DFT results

Compound  Space group  System  Method  Remark  Result
SnNiRe$_{2}$  Ama2, #40  -  PBE  -  ρ$_{calc}$ 14.80 g/cm^3; mean nearest-neighbour distance 2.592 Å; a 4.412 Å; unit-cell parameter b 9.746 Å; lattice constant c 5.739 Å; mean distance d$_{avg}$ of the 12 nearest atoms from the Re site 2.812 Å
ordered PbSe$_{0.5}$Te$_{0.5}$  P4mm, #99  under uniaxial strain of -0.5% in the [001] direction  r2SCAN  -  E(ε) − E(0) 0.200 meV atom⁻¹; σ$_{uniaxial}$ (tensile > 0) -0.361 GPa
Al$_{2}$NiTi$_{3}$Hf$_{3}$  Amm2, #38  -  RPBE  -  density of states at the Fermi level 1.116 states/eV per atom
InGaS2  -  sheet  LDA  doubtful  CBM depth below vacuum 4.63 eV